Computed values

* nitrided SiO$_{2}$ film on the polar 4H-SiC surfaces, Si atom (bonded to 2 O at 1.64 Å, 1 C at 1.86 Å and 1 Si at 2.53 Å; 1.5 Å from the defect's centre; 1.0 Å into the amorphous SiO2 from the interface at the C face (000-1) of 4H-SiC) at an O vacancy (charge 0; 1.5 Å into the amorphous SiO2 from the interface at the C face (000-1) of 4H-SiC) in a stack: HSE06 (remark: one small model of the interface) IAO-derived net atomic charge q(Si) in the ground state 1.20 e
* amorphous InGaZnO_x (In/Ga/Zn molar ratio 1/3/2), O atom (bonded to 1 In and 2 Ga; 2.71 Å from the defect) at an O vacancy (charge 0; the missing O was bonded to 2 In, 1 Ga and 1 Zn; nearest metals In at 1.8 Å, Zn at 1.9 Å, In at 2.3 Å, Zn at 3.2 Å and Ga at 3.2 Å): r2SCAN (remark: not checked against measurements; a learned potential made the glass; includes a lasting rearrangement of the glass; with the core hole its sign may differ) initial-state ΔBE(O 1s) vs. the O mean in the defect-free film 0.60 eV, change in the atom's initial-state O 1s binding energy on introducing the defect 0.39 eV
* polar Pca2₁ ZrO$_{2}$ with cation-site Al and anion-site H fractions of 6.25% and 3.12% respectively, cell and ions relaxed to zero stress, single Zr$_{30}$Al$_{2}$O$_{62}$H$_{2}$ SQS cell, single-domain state, 1 along the long axis, 3 along P measured from the fluorite phase: HSE06 (remark: not checked against measurements) d$_{33}$ -2.7 pm/V, d$_{31}$ -4.1 pm/V, d$_{32}$ -2.1 pm/V, d$_{15}$ -4.7 pm/V, d$_{24}$ 7.8 pm/V, d33,f (clamped film, along c) -4.52 pm/V
* ZrN(100) surface carrying 2.4 adsorbed chlorine atoms per nm², with no adsorbates beforehand, reaction Cl(g) → Cl(surface), simulation cell with a 0.84 nm² cross-section parallel to the surface: rev-vdW-DF2//r2SCAN+rVV10 (remark: not checked against measurements) mean energy of reaction for building up this coverage from zero -4.48 eV
* Ge in Fd-3m, Ti on Ge's site at the 30° Shockley partial, Burgers vector 1/6⟨112⟩, line along ⟨110⟩, glide plane (111), core structure: glide set, with its core atoms paired along the line, one defect per 16.1 Å of line: r2SCAN (remark: this method missed its lab check in Si) segregation energy from the bulk (charge state -1) to the dislocation core (charge state 0), Fermi level at mid-gap, sign chosen so that positive means attraction 1.03 eV, segregation energy to the dislocation for charge state 0, sign chosen so that positive means attraction 0.84 eV
* SiH$_{2}$(CH$_{3}$)(N(CH$_{3}$)$_{2}$) + Al(CH$_{3}$)$_{3}$ → SiH(CH$_{3}$)$_{2}$(N(CH$_{3}$)$_{2}$) + AlH(CH$_{3}$)$_{2}$ (gas phase, ligand exchange): transition-state theory with Eckart tunneling on ωB97M-V//ωB97X-D3(BJ) (remark: not checked against measurements) log10 of the bimolecular rate constant in cm³/(molecule·s) at 100 °C (high-pressure limit) -23.7, log10 of the bimolecular rate constant in cm³/(molecule·s) at 200 °C (high-pressure limit) -22.0, log10 of the bimolecular rate constant in cm³/(molecule·s) at 300 °C (high-pressure limit) -20.8, log10 of the bimolecular rate constant in cm³/(molecule·s) at 400 °C (high-pressure limit) -20.0
* amorphous As2Se3, reaction As-Se + HF → As-F + H-Se of one molecule with one As-Se bond, at one 2.4 Å bond picked as typical, with the attacked As bonded to 3 Se, and the leaving Se to 2 As at an angle of 100° to the bond: PBE0-D3(BJ) on r2SCAN+rVV10 geometries (remark: a learned potential made the glass; the highest of 2 saddles) calculated E$_{LUMO}$ − E$_{HOMO}$ at Γ for the TS cell 2.46 eV
* amorphous Ga2O3, O atom (neighbours Ga at 1.84 Å (which has 4 O), Ga at 1.86 Å (4 O), Ga at 1.98 Å (3 O); 2.16 Å from the defect) at an O vacancy (charge 0; the missing O was bonded to 3 Ga; nearest metals Ga at 1.4 Å, Ga at 1.6 Å, Ga at 2.3 Å, Ga at 3.1 Å and Ga at 3.6 Å), 1 eV broadening, energy scale calibrated to ZnO's measured peak: r2SCAN with a full core hole (remark: such values missed their lab check; a learned potential made the glass) O K-edge onset energy (σ = 0.25 Mb) 532.61 eV, center of gravity of the O K-edge absorption from 528 to 548 eV 538.79 eV, 1st peak energy in O K-XANES (of 3 peaks) 534.5 eV, absorption peak position E$_{peak}$ at the O K edge (peak 2 of 3) 538.1 eV, energy of the 3rd of 3 peaks in the O K-edge XAS spectrum 542.7 eV
* Ti$_{3}$AlC(001)–amorphous HfO$_{2}$–Ti$_{3}$AlC(001) junction, O atom (bonded to 3 Hf at 1.99 to 2.04 Å; 2.5 Å from the defect's centre; 4.7 Å into the amorphous HfO2 from the electrode's outer plane) at an O vacancy (3.8 Å into the amorphous HfO2 from the electrode's outer plane) in a stack: PBEsol ΔSCF on r2SCAN geometries (remark: atoms' shifts narrowly missed their lab check; one small model of the interface; the stack's own moments are left out) change in the same atom's O 1s binding energy on introducing the defect -0.15 eV, initial-state component of the O 1s CLS vs. the same atom in the defect-free cell 0.02 eV, final-state component of the O 1s CLS vs. the same atom in the defect-free cell -0.17 eV
* wurtzite ZnO, fluorine-on-oxygen substitution adjacent to a vacancy on the zinc sublattice (FO–VZn), overall spin moment 1 μB when the defect charge is 0, 0 μB when it is -1: HISS mass-weighted atomic displacement between the relaxed 0 and -1 charge states 2.71 amu^½ Å, largest shift in atomic position between the relaxed 0 and -1 charge states 0.18 Å
* amorphous InGaZnO_x (In/Ga/Zn molar ratio 2/1/3), 24 In atoms, pristine, quenched model 7: LAK on r2SCAN geometries (remark: such values missed their lab check, which had only other elements; a learned potential made the glass) mean absolute ¹¹⁵In quadrupolar coupling constant C_Q over all sites 205 MHz, average absolute ¹¹⁵In NQCC (C_Q) across the 13 sites bonded to 5 O atoms 222 MHz, average absolute ¹¹⁵In NQCC (C_Q) across the 11 sites bonded to 6 O atoms 185 MHz
* Al(CH$_{3}$)I$_{2}$ adsorbed on Al/Cu-terminated η2-CuAl(001) (axes b < c < a): optB88-vdW//rev-vdW-DF2 (remark: the same calculation in rev-vdW-DF2 missed its lab check) adsorption energy (negative values indicate binding) -2.37 eV, formation energy referenced to solid Al and gas-phase CH$_{4}$, HI and H$_{2}$ -3.88 eV
* interstitial O near the interface of HfO2 on Ge(001), 1.1 Å into the Ge from interface 1, the upper (001) face of Ge against HfO2, bonded to 2 Ge at charge +2, bonded to 1 Ge + 1 Hf at charge -2: TASK (remark: one site in one model; shallow levels aren't counted; includes a wider rearrangement of the stack) equilibrium trap charge state with E$_{F}$ at E$_{v}$ of Ge 2 e, stable charge q with the Fermi energy at the bottom of the Ge conduction band 0.00 e
* Ga diffusion in bulk hcp Ru: PBEsol (remark: the same calculation in r2SCAN missed its lab check) energy difference between substitutional Ga and the most stable state of Ga there 0.00 eV, relative energy of the substitutional Ga–vacancy pair on Ru sites, referenced to the most stable Ga state there 2.69 eV
* sapphire (Al$_{2}$O$_{3}$), gallium-on-aluminum substitution adjacent to a vacancy on the oxygen sublattice (GaAl–VO), charge -1, spin 1/2, about C1 symmetry, nucleus: Ga with 3 O at 1.99 to 2.21 Å, part of the defect and with the most spin: DD-PBE0 on HSE06 geometries ⁶⁹Ga quadrupole coupling constant 61.1 MHz, Voronoi spin population of the atom 0.296 electrons
* amorphous In-Ga-Zn oxide (In:Ga:Zn = 2:3:1), In atom (bonded to 6 O; 2.03 Å from the defect) at an O vacancy with one H 6.0 Å away (charge -1; as H on metal; the missing O was bonded to 1 In and 2 Ga; the metals nearest to the vacant site are In at 2.0 Å, Zn at 2.3 Å, Ga at 2.5 Å, Ga at 3.0 Å and In at 3.1 Å): HSE06 on r2SCAN geometries (remark: such values missed their lab check, which had only other elements; a learned potential made the glass; it may ionize in a larger cell; metals trap two of the electrons, and in HSE06 such forms are almost never as stable as charge +1) ¹¹⁵In nuclear quadrupole coupling constant (C_Q) -226 MHz
* gaseous SbCl2(OiPr), name: dichloro(isopropoxo)antimony: binary-encounter-Bethe (BEB) theory on Hartree-Fock orbitals with an ωB97M-V threshold (remark: not checked against measurements) electron-impact total ionization cross section (TICS) at 12 eV 0.322 Å², electron-impact total ionization cross section (TICS) at 15 eV 2.04 Å², electron-impact total ionization cross section (TICS) at 20 eV 6.41 Å², electron-impact total ionization cross section (TICS) at 30 eV 12.7 Å², electron-impact total ionization cross section (TICS) at 50 eV 17.9 Å², electron-impact total ionization cross section (TICS) at 70 eV 19.0 Å²
* adsorbate-free Cu(100) surface, ordered monolayer of the carboxylic acid C13H23F3O2 (R-COOH → RCOO* + ½ H2, R = 12,12,12-trifluorododecyl), coverage 4.51 molecules nm⁻², 2 per surface cell: r2SCAN+rVV10 on rev-vdW-DF2 geometries (remark: not checked against measurements) grafting energy per molecule from the vapour onto the ungrafted surface (favourable when negative) -2.16 eV, Φ$_{bare}$ 4.65 eV
* wurtzite AlN, magnesium-on-aluminum substitution adjacent to a silicon-on-aluminum substitution (MgAl–SiAl), net charge 0 e: r2SCAN (remark: such values missed their lab check, which had only other elements) initial-state Al 2p core-level binding energy shift relative to the pristine crystal for an atom 2.6 Å from the defect center 0.07 eV, Al 2p binding energy shift from the defect-free crystal in the initial-state approximation, for one atom 3.4 Å from the defect centre (lower value of 2 site types at this distance) -0.22 eV, initial-state Al 2p core-level binding energy shift relative to the pristine crystal for an atom 3.4 Å from the defect center (higher value of 2 inequivalent site types at that distance) 0.24 eV, initial-state ΔE$_{B}$(Al 2p) w.r.t. perfect crystal (avg. of 2 atoms at r = 4.1 Å from defect center, lower-valued of 2 site types at this r) -0.27 eV, aluminum 2p initial-state chemical shift in binding energy, referenced to the perfect lattice and averaged over the 3 atoms in the higher-valued of 2 distinct sets lying 4.1 Å from the centre of the defect 0.26 eV
* attack of water on SiF$_{3}$-OZr(OH)$_{3}$ (a cluster representing zirconium silicate) that breaks the Si–O bond in aqueous solution, associative mechanism in pure water, 3 extra explicit H2O, alternative to the lowest-energy path found: ωB97M-V/SMD//B3LYP-D4 (remark: this method missed its lab check; the metal has fewer neighbors than in many solids, so may react far more easily than its film; the metal may hold too few waters; forms with a further bridge, which can be much lower, were left out) Gibbs free energy of activation ΔG‡ at 25 °C for the greatest climb from the reactants or any previously reached minimum 51.8 kJ/mol
* ZnO with dual cation substitution by Li (4.17%) and Al (4.17%) in the layered-hexagonal (h-BN-type) phase, layers held planar, fully relaxed, single Zn$_{44}$Li$_{2}$Al$_{2}$O$_{48}$ SQS: PBEsol (remark: not checked against measurements) energy difference from the wurtzite phase, E − E$_{wurtzite}$ 107.6 meV per formula unit
* single Os adatom on a MoSe$_{2}$ monolayer: transition-state theory on rev-vdW-DF2 with r2SCAN+rVV10's prefactor (remark: the same calculation in r2SCAN+rVV10 missed its lab check on barriers; the adatom is metastable, as it's lower once it enters or rearranges the surface; assumes that the spin changes freely along the path) single-path hopping rate in the most favourable direction at 25 °C 2.1e-12 s⁻¹, single-path hopping rate in the most favourable direction at 100 °C 2.2e-07 s⁻¹, single-path hopping rate in the most favourable direction at 250 °C 0.11 s⁻¹, single-path hopping rate in the most favourable direction at 400 °C 170 s⁻¹
* Al-Sc compound Al$_{3}$Sc in Pm$\bar{3}$m, no. 221, rhenium-on-aluminum substitution (ReAl): PBEsol on r2SCAN geometries (remark: not checked against measurements) defect formation energy of dissolved Re, chemical potentials fixed by bulk Re and bulk Al 0.64 eV
* a-Ga-Zn-O (cation ratio Ga:Zn = 5:1), O atom (bonded to 3 Ga; 3.38 Å from the defect) at interstitial H (charge -1; as a hydroxyl; nearest metals Ga at 2.3 Å, Ga at 2.3 Å, Zn at 3.0 Å, Ga at 3.0 Å and Ga at 3.1 Å): HSE06 on r2SCAN geometries (remark: such values missed their lab check; a learned potential made the glass; the structure isn't a minimum in HSE06; metals trap two of the electrons) ¹⁷O quadrupole coupling constant (C_Q) 5.86 MHz